r²SCAN+rVV10 gives a surface O atom (bonded to Si, and to Mg of the adsorbate; accepting an H bond from O; 0.2 Å below the adsorbate-free surface's top heavy atom) beside the adsorbed product of the step O-H* + O-Mg(C5H5)* → (O)2Mg* + CpH (earlier: MgCp2 binds at O-H and loses Cp as CpH) on amorphous SiO2 surface with OH at an areal density of 4.1 nm⁻² (0.69 nm⁻² coverage) (remark: one small patch, and a learned potential made the glass; the surface is metastable, as it has a lower form; the product may have lower forms) an O-Si bond distance of 1.58 Å, a r(O_surf–Mg_ads) of 1.96 Å and a H···acceptor distance of the hydrogen bond accepted from O of 1.91 Å. PBEsol at r²SCAN's lattice predicts that the oxygen-oxygen pair (O_i–O_i) in β-Si3N4 (charge state 0, C1 symmetry) (remark: further local modes may be missing) has a 2nd shortest O–Si bond length at the defect of 1.614 Å, a length of the shortest O–Si bond at the defect center of 1.591 Å and a length of the defect's N-N bond of 1.250 Å.